DFT results

With DD-PBE0, we obtain for SnMgK$_2$S$_4$ in I-42m a calculated E$_g$^dir of 4.284 eV.
Calculations on NbTa$_2$Na$_3$O$_9$ in Cmmm with revTPSS yield a calculated bandgap energy of 2.09 eV.
With HSE12, we obtain for Al$_2$Ga$_4$HgAgY$_2$ in C222 a N(E) within ~0.4 eV of E$_F$ of 0.205 states/eV per atom, a max. Γ phonon freq. (computed cell) of 302.7 cm⁻¹ and an alloy formation enthalpy from the I-4m2 parent compounds YAgGa$_2$Al and YHgGa$_2$Al of -13.28 meV/atom.
With r2SCAN, we obtain for Mo$_2$VNb in Imm2 a ρ$_{calc}$ of 8.954 g/cc, a nearest-neighbor distance averaged over all atoms of 2.702 Å, a lattice parameter a of 3.148 Å, a unit-cell parameter b of 4.413 Å, a lattice constant c of 8.963 Å and a mean distance between the vanadium site and the 8 closest atoms of 2.730 Å.